DFT results

scalar-relativistic CCSD(T) predicts that an isolated pair of neutral Ar and Rb atoms (lowest electronic state found, head-on collision, by centre-of-mass energy) (remark: not checked against measurements) has a minimum approach distance at an energy of 1000 eV of 0.541 Å. LAK on r2SCAN geometries predicts that a Zn atom (bonded to 5 O at 1.93 to 2.32 Å) in amorphous 1:1:2 indium-gallium-zinc oxide (quenched, defect-free, sample ID 6) (remark: such values missed their lab check; a learned potential made the glass) has a ⁶⁷Zn quadrupole coupling constant (C_Q) of -23.5 MHz. ωB97X-D3(BJ) predicts that gaseous Ru(O2CH)2⁻ (doublet, anion of: bis(formato)ruthenium) (remark: a ground state's spin is unsure) has a zero-point energy E_ZP of 1.280 eV. LAK on r2SCAN geometries gives a Zn atom (neighbours O at 1.93, 2.00 and 2.02 Å; H at 1.70 Å; nearest metal Zn at 2.72 Å; 1.7 Å from the defect) at an O vacancy holding one H (charge -1; as H on metal; the missing O was bonded to 1 In, 1 Ga and 1 Zn; nearest metals Zn at 1.9 Å, In at 2.2 Å, Ga at 2.4 Å, Ga at 3.0 Å and Ga at 3.4 Å) in amorphous 2:1:1 indium-gallium-zinc oxide (remark: such values missed their lab check; a learned potential made the glass; metals trap two of the electrons, and in HSE06 such forms are almost never as stable as charge +1; includes a lasting rearrangement of the glass) a ⁶⁷Zn quadrupole coupling constant (C_Q) of 18.6 MHz and an electric field gradient asymmetry parameter of 0.88. PBE0-D3(BJ) on r2SCAN+rVV10 geometries gives the reaction Hf-N + NH3 → Hf-NH2 + H-N of one molecule with one Hf-N bond in amorphous phase of Hf2Si2O5N2 (at one 2.01 Å bond picked for a low transition state and for a low product, with the attacked Hf bonded to 4 O and 2 N, and the leaving N to 2 Si and 1 Hf at angles of 121° and 138° to the bond) (remark: a learned potential made the glass; the attacked bond doesn't fully break; a higher saddle may lie on the way) a calculated band gap E_g at Γ for the transition structure of 5.18 eV. LDA predicts that r-TiO2 (rutile phase) (epitaxial (111) film fully strained on a RuO2 substrate, monoclinic Cm, parent rutile axes a ≤ b, monodomain, 0 K, strain held fixed) (remark: the same calculation in r2SCAN+rVV10 missed its lab check; its symmetry isn't settled; r2SCAN+rVV10 missed a lab check of how strain shifts anatase's soft mode; undoped rutile TiO2 comes out much too soft) has a change in out-of-plane polarization from 0 to 1 MV/cm, for the softer sign of the field of 27.92 μC cm⁻² and an energy-storage density W at 1 MV/cm normal to the film in the softer sense of 13.91 J/cm³. LDA predicts that tetragonal (P42/nmc) Hf0.5Zr0.5O2 (clamped to the polar phase's (001) plane at -1% biaxial strain, in its own lowest orientation, one quasi-random Hf16Zr16O64 cell) (remark: not checked against measurements) has a pseudocubic short-axis length of 4.947 Å, a middle pseudocubic lattice parameter of 5.032 Å and a largest of the three pseudocubic cell lengths of 5.146 Å. r2SCAN+rVV10 predicts that ZrCp2Me2 adsorbed on hydroxylated α-Al2O3(0001), with 15.3 bridging OH per nm² (associative (non-dissociative) adsorption at 0.73 nm⁻²) has a Bader net charge on the adsorbed molecule or its fragments of 0.00 e and a vacuum level shift upon adsorption of 0.64 eV. r2SCAN+rVV10 predicts that an unsupported (111) nanosheet comprising 5 cationic layers of m-Hf0.5Zr0.5O2 (P21/c) (alternating planes of hafnium and zirconium, oxygen atoms added as peroxide, 1 on each face per 49 Å² cell) (remark: not checked against measurements) has an avg. bond length (cation layer no. 1 from the higher-vacuum-level surface) of 2.123 Å, an avg. bond length (cation layer no. 2 from the higher-vacuum-level surface) of 2.130 Å, an avg. bond length (cation layer no. 3 from the higher-vacuum-level surface) of 2.131 Å, an avg. bond length (cation layer no. 4 from the higher-vacuum-level surface) of 2.129 Å and an avg. bond length (cation layer no. 5 from the higher-vacuum-level surface) of 2.126 Å. r²SCAN gives interstitial H at the coincidence interface of C54 TiSi2(001) with Si-terminated 3C-SiC(111) (one solute atom in 0.59 nm², cells matched 3:7 at the surfaces, in-plane twist 10.7°, SiC strains 1.6% and 1%, abc setting ordered shortest to longest) (remark: not checked against measurements; an idealized interface, with no sites tried inside the SiC; includes a transfer of charge that parted faces wouldn't have) an E_seg^FS, interstitial solute from bulk TiSi2 to the SiC fracture surface (negative = bound) of -2.07 eV. ωB97X-D3(BJ) gives an intermediate formed when AlF3 undergoes gas-phase ligand exchange with BH3 to yield AlHF2 and BH2F (singlet, with both the reactant and the product bonds) a r(Al–F) of the scissile bond of 1.76 Å, a MBO(Al–F) for the bond broken during the reaction of 0.71, a r(B–H) of the scissile bond of 1.31 Å, a MBO(B–H) for the bond broken during the reaction of 0.55, a r_Al–H (bond formed during the reaction) of 1.73 Å and a Mayer bond order of the Al–H bond formed in the reaction of 0.43. r²SCAN predicts that missing O atom near the interface of an Al2O3 film on Ge(001) (0.4 Å into the amorphous Al2O3 from interface 1, the upper (001) face of Ge against Al2O3, total charge 0, reaction: among the atoms of the O vacancy + H2, a step that breaks Ge-H, Ge-H and Al-O and forms Ge-H, Ge-H, Ge-O, O-Al, Al-O and Al-H) (remark: one path at one site in one model; not checked against measurements) has an E_IS relative to neutral site + H2(g) of 0.51 eV and a final-state energy relative to the isolated neutral site and gas-phase H2 of 0.95 eV. rev-vdW-DF2 predicts that the reaction Ir(EtCp)* + O* → Ir(cyclo[C(CHCH3)CHCHCHCH])* + OH* on Ir(211) has a C-H bond length in the transition state (breaking bond) of 1.50 Å, a H-O separation at the saddle point for the nascent bond of 1.12 Å, a rigid-slab imaginary frequency at the first-order saddle point, given as a positive number of 781 cm^-1, a net Bader charge of the adsorbate at the transition state of -0.29 e and a ZPVE correction to the forward barrier height of -0.12 eV. r2SCAN+rVV10//rev-vdW-DF2 gives CH3C(ads) on RuSi(110) (CsCl structure type), mixed Ru–Si termination (surface cell area 0.97 nm²) (remark: not checked against measurements) an E_f per adsorbate at 9.3 nm⁻² (average, referenced to CH4(g) and H2(g)) of 2.45 eV and an E_f per adsorbate at 10.3 nm⁻² (average, referenced to CH4(g) and H2(g)) of 2.63 eV. HSE06 gives Ag migration by the interstitial mechanism in HfO2 in Pca21 (path: the lowest for long-range travel along one line, charge +1) (remark: a rival form or path lies close; not checked against measurements) a volume of migration, defined as +∂E_m/∂p of 3.2 Å^3, a dE_m/dε for in-plane biaxial strain, (001) plane (ε > 0 in tension) of -118 meV/% and a dE_m/dε (uniaxial stress ∥ [100], tensile ε > 0) of -99 meV/%. harmonic transition-state theory on r2SCAN+rVV10//rev-vdW-DF2 predicts that the reaction Si2H6* → 2 SiH3* on Mo(110) precovered with 7.1 F per nm² (1.12 nm² cell) (remark: the same calculation in rev-vdW-DF2 missed its lab check on clean surfaces' barriers; the layer rearranges into a higher form than its reference, and a lower one may exist; an adsorbate has partly split; an adsorbed state may be short-lived; it may split as it lands; further bonds break past the saddle) has a log10(k_f/s⁻¹) at 200 °C of 8.8, a log10(k_f/s⁻¹) at 300 °C of 9.5 and a log10(k_f/s⁻¹) at 400 °C of 10.0. transition-state theory on r2SCAN+rVV10 predicts that MoO2Cl2 adsorbed on a full inhibitor layer of aniline (bound by aniline → C6H6N* + ½ H2; 2.0 per nm²), less one molecule per cell, on clean W(110) (at a gas pressure of 10 Pa, in a 1.48 nm² simulation cell) (remark: not checked against measurements; with estimated vibrations) has a log10 θ_mol,eq (fractional, non-reactive) at 400 °C of 0.0. rev-vdW-DF2 predicts that Nb_Hf in free-standing monolayer 1T-HfSe2 (remark: such values missed their lab check) has a donor level (+/0) above E_v of 0.17 eV, a donor level (+/0) below E_c of 0.40 eV, a (+1/0) charge transition level relative to the vacuum level of -5.52 eV, an acceptor level (0/-) above E_v of 0.50 eV, an acceptor level (0/-) below E_c of 0.07 eV and a (0/-1) charge transition level relative to the vacuum level of -5.19 eV. B3LYP-D4/C-PCM gives the second intermediate in the aqueous cleavage of the Si-N bond of Si(OH)2-NH in the ring Si(OH)2NH(SiH2NH)2 (a cluster model of silicon nitride) by H3PO4 (3 further explicit waters, etchant at 1 mol/L, associative path; at this point: adduct) a Si-N bond distance (bond to the leaving group) of 2.036 Å. r2SCAN on r2SCAN+rVV10 geometries predicts that a surface Ti atom (bonded to 5 N, and to F of the adsorbate; level with the adsorbate-free surface's top heavy atom; one of 4 alike) beside the adsorbed product of the step MoF6 → MoF5* + F* on bare TiN(100) (coverage 0.86 per nm²) (remark: the program warned about the relaxation's electronic state; may be in another magnetic state; the product may have lower forms) has a Ti Bader charge (ground state) of 1.92 e and a local spin magnetic moment on Ti in the ground state of 0.00 Bohr magnetons. HSE06-D3(BJ)//r2SCAN+rVV10 predicts that an inhibitor layer of pyridine (bound by pyridine → pyridine*) on a-SiO2 slab with 4.1 surface OH per nm² (1.45 nm² supercell) (remark: r2SCAN+rVV10 missed its lab check on layers' densities and losses; one more molecule would fit; one patch of a glass that a learned potential made; the slab has a lower form; this layer may not form) has a saturation uptake per unit area, until sites run out or further molecules gain over 0.5 eV less than the first of 1.4 molecules per nm². HSE06 predicts that wurtzite AlN with Ga on 8.33% of the cation sites and Lu on 8.33% of the cation sites (stress-free, one quasi-random Al40Ga4Lu4N48 cell) (remark: the same calculation in r2SCAN+rVV10 missed its lab check) has a k_t^2 of 7.8 %. ωB97X-D3(BJ) predicts that gaseous SiF3(SMe)⁺ (doublet, cation of: trifluoro(methanethiolato)silane) has a Hirshfeld charge on Si of 0.70 e, a charge on each fluorine atom by Hirshfeld partitioning of -0.12 e, a Hirshfeld charge on the methanethiolato ligand of 0.68 e, a Si Hirshfeld spin population of 0.04, an integrated spin density on each F atom (Hirshfeld partitioning) of 0.00 and a Hirshfeld spin population on the methanethiolato ligand of 0.94. PBEsol on r2SCAN geometries predicts that Fe on Zn's site at the I1 stacking fault on (0001) in ZnO in P63mc (charge +1) (remark: not checked against measurements) has a dopant segregation energy at the site closest to the fault plane, taken from the side of the polar fault with the lower dopant energy, negative values meaning segregation is favored of 0.024 eV and a dopant segregation energy at the most favorable site near the fault, taken from the side of the polar fault with the lower dopant energy, negative values meaning segregation is favored of 0.005 eV. ωB97X-D3(BJ) gives gaseous SiH2(CO)⁺ (doublet, cation of: carbonyldihydridosilicon) a zero-point energy E_ZP of 0.624 eV, a smallest harmonic wavenumber of 277 cm^-1 and a highest harmonic vibrational frequency of 2342 cm^-1. HSE06 on r2SCAN geometries predicts that an O atom (bonded to 1 In and 2 Ga at 1.85 to 2.14 Å) (the lower in coupling of 2 such) in amorphous 2:3:1 indium-gallium-zinc oxide (quenched, defect-free, sample ID 2) (remark: such values missed their lab check; a learned potential made the glass) has a ¹⁷O QCC (C_Q) of 3.62 MHz. transition-state theory on r2SCAN+rVV10 predicts that the reaction [C4H9S]* + MoO2Cl2 → Cl* + [C4H9S]MoO2Cl at a full inhibitor layer of butanethiol (bound by BuSH + OH* → C4H9S* + H2O; 4.1 per nm²), less one molecule per cell, on amorphous WO3 with an OH density of 4.1 nm⁻², as a model of native W oxide (at a gas pressure of 10 Pa, in a 1.46 nm² simulation cell) (remark: not checked against measurements; from a constrained structure, not a true saddle; in the adsorbed product the ligand only bridges to the surface; one patch of a glass that a learned potential made; other bonds change too; with estimated vibrations) has a lg(k_rev/s⁻¹), T = 400 °C of 10.4. r2SCAN+rVV10 gives the reaction Ti-O + H2O → Ti-OH + H-O of one molecule with one Ti-O bond in amorphous phase of SrTiO3 (at one 1.87 Å bond picked as typical, with the attacked Ti bonded to 4 O, and the leaving O to 2 Ti and 2 Sr at angles of 89°, 91° and 136° to the bond, in the product) (remark: a learned potential made the glass; other bonds change too) a distance between the attacked Ti and the leaving O of 2.46 Å, a d(Ti–O) between the attacked atom and the O from the molecule of 1.96 Å, a distance of the transferred hydrogen atom from the molecule's oxygen atom of 3.21 Å and a separation between the departing oxygen and the hydrogen being transferred of 0.97 Å. RPBE//rev-vdW-DF2 predicts that cyclo[CH(SiH2)CHCHCHCH]* ⟶ cyclo[CH(SiH)CHCHCHCH]* + H* on Mo3Si(110) with Si termination (remark: not checked against measurements) has an energy of reaction with all species adsorbed separately of -0.01 eV. HSE06 on r2SCAN geometries gives an Li atom inserted into amorphous ZnSnO3 (defect charge +1, ensemble average over cells) (remark: not checked against measurements; a learned potential made the glass) an E_m for migration 10 Å away from the lowest-energy site of 1.58 eV. r²SCAN gives an O vacancy holding two H (charge +1; as two H on metals; the missing O was bonded to 1 In and 3 Zn; nearest metals Zn at 2.0 Å, Zn at 2.1 Å, In at 2.2 Å, Zn at 2.8 Å and Zn at 3.3 Å) in amorphous 3:1:1 indium-gallium-zinc oxide (remark: not checked against measurements; a learned potential made the glass; the structure isn't a minimum in HSE06; this form is never the stable one in HSE06) a square root of the second central moment of the full EPR spectrum due to In, Ga and H hyperfine interactions of 12.4 mT, an overall ESR hyperfine broadening from In, Ga and H nuclei (standard deviation σ, single dominant nucleus excluded) of 6.6 mT and a spin-density participation ratio normalised to a cell of about 170 atoms of 0.069. r2SCAN with semicore states predicts that an O atom (bonded to 2 In, 1 Ga and 1 Zn at 1.90 to 2.42 Å) in low-density amorphous InGaZnO4 (4.75 g/cm³) (quenched, defect-free, sample ID 5) (remark: such values missed their lab check; a learned potential made the glass) has a ¹⁷O QCC (C_Q) of -3.12 MHz.